Task: estimate the PET-MAD-S 1.6+D3(BJ) (machine-learned potential) result for a two-dimensional structure of Hf₂Pt₂Se₇S.
Answer: energy of mixing from HfPtSe4 and HfPtS4 as such sheets 7.648 meV/atom